Computed values

At the RPBE//rev-vdW-DF2 level, the reaction CH2N* → HCN* + H* on Si-terminated ZrSi2(021) (axes c < a < b) (remark: not checked against measurements) shows a ΔE$_{rxn}$ (species adsorbed separately) of 0.31 eV.
According to optB88-vdW//rev-vdW-DF2, the reaction SiHCl2* → SiHCl* + Cl* on Ru/Si-terminated CsCl-type RuSi(110) (remark: not checked against measurements) has a ΔE$_{rxn}$ (species adsorbed separately) of 0.54 eV.
At the r2SCAN+rVV10 level, the reaction AsH3(g) → AsH2* + H* (dissociative adsorption) at two neighbouring rebonded atoms at a step's foot (bare Si and bare Si) on clean Si(001)-2×1 with rebonded SB steps (4.73 nm² cell) (remark: not checked against measurements; a structure isn't fully relaxed; the steps were kept buckled, though a level form with spins is lower in some methods) shows a reaction energy relative to the separated reactants of -2.67 eV.
At the ωB97M-V//r2SCAN+rVV10 level, the reaction N-H* + N-GaMe2* → (N)2GaMe* + CH4 (later ligand exchange; following N-H* + GaMe3 → N-GaMe2* + CH4; the grafted Ga is bonded to one N and one NH2 of the surface) on GaN(10$\bar{1}$0) passivated with NH$_{2}$ on Ga and H on N, one on each top-layer atom (0.99 nm² surface cell) (remark: not checked against measurements; other bonds change too) shows a ΔE$_{rxn}$ (separated products) of 0.76 eV, a reaction energy to the adsorbed products, before desorption of 0.60 eV and a desorption energy of the gaseous product of 0.16 eV.
At the HSE06-D3(BJ)//r2SCAN+rVV10 level, the reaction [C4H7O2]* + HfCl4 → Cl* + [C4H7O2]HfCl3 at a full inhibitor layer of butanoic acid (bound by nPrCOOH + OH* → C4H7O2* + H2O; 3.4 per nm²), less one molecule per cell, on OH-terminated amorphous SiO$_{2}$ (4.1 OH nm⁻²) (1.45 nm² supercell) (remark: not checked against measurements; one patch of a glass that a learned potential made; the separated products may be too high; the slab has a lower form) shows a ΔE, separated reactants → separated products of 0.55 eV.
At the r2SCAN+rVV10//rev-vdW-DF2 level, Ta(CH$_{3}$NCH$_{2}$)* → Ta* + CH$_{3}$NCH$_{2}$* on the Si-terminated (10$\bar{1}$2) surface of TaSi$_{2}$ (remark: this method puts whole depositions too far uphill) shows a ΔE$_{rxn}$ (species adsorbed separately) of 0.78 eV.
At the HSE06-D3(BJ)//r2SCAN+rVV10 level, the etch step (*N)2SiF2 + HF(g) + iPrOH(g) → (*N)SiF3 + *NH + CH3(CH(CH3)(OH))(g) (HF breaking the Si-N back bond, with iPrOH as the proton's relay; once the site has reacted with 1 HF; the site also has a dative bond to *NH2) on β-Si$_{3}$N$_{4}$(0001) with 6.0 × 10¹⁴ NH$_{2}$/cm² and 6.0 × 10¹⁴ NH/cm² (1.50 nm² surface cell) (remark: not checked against measurements) shows an E(separated products) − E(separated reactants) of -0.52 eV and an E(adsorbed products) − E(separated reactants) of -1.05 eV.
According to HSE06-D3(BJ)//r2SCAN+rVV10, the reaction Ge (adatom) + Si (top layer) → Ge (top layer) + Si (adatom) (an adatom's exchange into the top layer) on clean Si(001)-2×1 (2.36 nm² cell) (remark: not checked against measurements; a bare dimer is flat rather than buckled in some state) has an energy change of the reaction of 0.48 eV and an energy of reaction to the product, lowest-energy site found of 0.29 eV.
At the optB88-vdW//rev-vdW-DF2 level, the surface reaction CH$_{3}$CH$_{2}$CH$_{2}$CH$_{2}$_ads → CH$_{3}$CH$_{2}$CHCH$_{2}$_ads + H_ads on single-crystal Ru(10$\bar{1}$1) (remark: not checked against measurements) shows a ΔE$_{rxn}$ (species adsorbed separately) of -0.45 eV.
According to RPBE//rev-vdW-DF2, the reaction Co(tmeda)* → Co(CH3N(CH3)CH2CHN(CH3)CH3)* + H* on Co(0001) (tmeda: tetramethylethylenediamine) (remark: this method puts whole depositions too far uphill) has a ΔE$_{rxn}$ (species adsorbed separately) of 1.03 eV.
According to r2SCAN+rVV10, the reaction MoO2Cl2 → MoOCl2* + O* at a full inhibitor layer of 1-hexyne (bound by BuCCH → C6H9* + ½ H2; 5.9 per nm²), less one molecule per cell, on bare (110) face of molybdenum (1.54 nm² supercell) (remark: not checked against measurements; other bonds change too) has an energy change of reaction from isolated reactants to adsorbed products of -3.89 eV.
According to rev-vdW-DF2 on r2SCAN+rVV10 geometries, the reaction Al-O + H2 → Al-H + H-O of one molecule with one Al-O bond in non-crystalline Al$_{2}$O$_{3}$ (bond selected as typical, Al–O distance 1.78 Å, first shell of 5 O for the attacked Al and 3 Al for the leaving O, Al–O–Al angles involving the bond 129°, 136°) (remark: the same calculation in r2SCAN+rVV10 missed its lab check on reaction energies; a learned potential made the glass; other bonds change too; the search is unsure in glasses with a metal; the attacked bond doesn't fully break) has a reaction energy relative to the gas-phase molecule and the pristine glass (negative = exothermic) of 1.82 eV.
According to rev-vdW-DF2, the TiI4* + AlH3* ⟶ AlH3I* + TiI3* step at the Al-terminated γ-TiAl (110) slab (remark: this method puts whole depositions too far uphill; an adsorbed state has a lower form, perhaps behind a barrier; a bond is so stretched that an adsorbate may be little more than its pieces) has a ΔE$_{rxn}$ (species adsorbed separately) of -1.95 eV.
According to optB88-vdW//r2SCAN+rVV10, the reaction [C4H7O]* + MoOCl4 → Cl* + [C4H7O]MoOCl3* at a full inhibitor layer of butanal (bound by butanal → C4H7O* + ½ H2; 4.0 per nm²) on bare (110) face of tungsten (1.48 nm² supercell) (remark: not checked against measurements) has an energy change of reaction from isolated reactants to adsorbed products of -1.55 eV.
According to RPBE//rev-vdW-DF2, the RhCl(PF3)2 + Zn → Rh(PF3)2 + ZnCl reaction with all species adsorbed on Rh(111) (remark: this method puts whole depositions too far uphill) has a ΔE$_{rxn}$ (species adsorbed separately) of -0.56 eV.
According to optB88-vdW//rev-vdW-DF2, the reaction Ta(N(CH3)2)(NH2)* → Ta(HN(CH3)2)(NH)* on N-terminated ε-TaN(10-11) (remark: this method puts whole depositions too far uphill) has a ΔE$_{rxn}$ (species adsorbed separately) of 0.30 eV.
According to r2SCAN+rVV10, the etch step *Hf + *OH + HBr(g) → *Hf-Br + H2O(g) (HBr turning OH into H2O) on hydroxylated monoclinic HfO2(-111), with 2.3 terminal OH, 2.3 bridging OH and 2.3 H2O per nm² (1.31 nm² cell) (remark: not checked against measurements) has an E$_{rxn}$, isolated reactants to isolated products of -0.52 eV, a reaction energy to the adsorbed products, referenced to the separated reactants, excluding desorption of -1.70 eV and a product desorption energy of 1.17 eV.
According to optB88-vdW//rev-vdW-DF2, the surface reaction Ir(C$_{2}$H$_{5}$)(CO)$_{3}$_ads → Ir(C$_{2}$H$_{4}$)(CO)$_{3}$_ads + H_ads on single-crystal Ir(111) (remark: this method puts whole depositions too far uphill; a ligand is bound by another atom than usual) has a ΔE$_{rxn}$ (species adsorbed separately) of -0.32 eV.
At the RPBE//rev-vdW-DF2 level, the formation of Mo(HBr)(NH)* from Mo(NH$_{2}$)Br* on the Mo/N-terminated (001) surface of β-Mo$_{2}$N (remark: this method puts whole depositions too far uphill; the program warned about an electronic state) shows a ΔE$_{rxn}$ (species adsorbed separately) of 2.54 eV.
According to rev-vdW-DF2 on r2SCAN+rVV10 geometries, the reaction Ti-O + H2O → Ti-OH + H-O of one molecule with one Ti-O bond in non-crystalline SrTiO$_{3}$ (for cleavage of an individual 1.8 Å Ti–O bond chosen for a low-lying transition state, target Ti bearing 5 O, departing O shared by 1 Ti and 3 Sr at 94°, 105° and 156° to that bond) (remark: the same calculation in r2SCAN+rVV10 missed its lab check on reaction energies; a learned potential made the glass; other bonds change too; the search is unsure in glasses with a metal; the molecule splits at another bond first; the attacked bond doesn't fully break) has a reaction energy relative to the gas-phase molecule and the pristine glass (negative = exothermic) of -0.76 eV.
At the optB88-vdW//rev-vdW-DF2 level, SiH$_{2}$Cl* → SiHCl* + H* on the Si-terminated tetragonal MoSi$_{2}$(112) surface (remark: not checked against measurements) shows a ΔE$_{rxn}$ (species adsorbed separately) of -0.26 eV.
At the RPBE//rev-vdW-DF2 level, the surface reaction CCCCC_ads → CCCC_ads + C$_{ads}$ at the Al/Co-terminated (110) surface of CoAl (remark: not checked against measurements) shows a ΔE$_{rxn}$ (species adsorbed separately) of -0.18 eV.
At the RPBE//rev-vdW-DF2 level, the decomposition of adsorbed Al(Me-amd)I to adsorbed AlI and adsorbed Me-amd on RhAl(110) terminated by both Al and Rh (Me-amd: N,N'-dimethylacetamidinate) (remark: this method puts whole depositions too far uphill; a pose with a barely broken bond is lower) shows a ΔE$_{rxn}$ (species adsorbed separately) of 0.82 eV.
At the r2SCAN+rVV10//rev-vdW-DF2 level, the CH$_{4}$* → CH$_{3}$* + H* step on the Si-terminated RhSi(011) slab (MnP prototype, axes b < a < c) (remark: not checked against measurements) shows a ΔE$_{rxn}$ (species adsorbed separately) of -0.44 eV.
At the rev-vdW-DF2 level, the reaction C2H5* → C2H4* + H* on Si-terminated NbSi2(10-12) (remark: not checked against measurements) shows a ΔE$_{rxn}$ (species adsorbed separately) of 0.23 eV.
At the r2SCAN+rVV10 level, the reaction O-H* + MoF6 → O-MoF5* + HF on Cu$_{2}$O(100) model of the Cu native oxide, with 5.6 bridging OH sites per nm² (1.43 nm² supercell) (remark: not checked against measurements; a structure isn't fully relaxed) shows a ΔE, separated reactants → separated products of -1.45 eV and a desorption energy of the gaseous by-product of 0.74 eV.
At the optB88-vdW//r2SCAN+rVV10 level, the reaction [C4H7O]* + HfCl4 → Cl* + [C4H7O]HfCl3* at a full inhibitor layer of butanal (bound by butanal → C4H7O* + ½ H2; 5.6 per nm²), less one molecule per cell, on bare TiN(100) (1.78 nm² cell) (remark: not checked against measurements; in the adsorbed product the ligand only bridges to the surface) shows an energy change of reaction from isolated reactants to adsorbed products of -1.92 eV.
At the RPBE//rev-vdW-DF2 level, the surface reaction CH$_{2}$C(CH$_{2}$)O_ads → CH$_{2}$C(CH)O_ads + H_ads on single-crystal Cu(111) (remark: not checked against measurements) shows a ΔE$_{rxn}$ (species adsorbed separately) of 1.17 eV.
At the HSE06-D3(BJ)//r2SCAN+rVV10 level, the reaction SiHCl3(g) → SiHCl2* + Cl* (dissociative adsorption) at two neighbouring top atoms (bare Si and bare Si) on otherwise H-covered 4H-SiC(0001) (0.98 nm² surface cell) (remark: not checked against measurements; its electronic state is in doubt) shows a reaction energy relative to the separated reactants of -3.39 eV.
According to RPBE//rev-vdW-DF2, BO_ads → B_ads + O_ads on Al$_{3}$Sc(111), Al/Sc-terminated (remark: not checked against measurements; the surface itself rearranges; an adsorbed atom has sunk below the surface) has a ΔE$_{rxn}$ (species adsorbed separately) of -0.63 eV.
According to optB88-vdW//rev-vdW-DF2, the reaction CH2OH* → HCHO* + H* on Ni(111) (remark: not checked against measurements) has a ΔE$_{rxn}$ (species adsorbed separately) of -0.44 eV.
According to r2SCAN+rVV10//rev-vdW-DF2, the reaction AlH(dmap)* → Al(dmap)* + H* on Al-terminated θ-CuAl2(001) (dmap: 1-dimethylamino-2-propoxide) (remark: this method puts whole depositions too far uphill) has a ΔE$_{rxn}$ (species adsorbed separately) of 0.52 eV.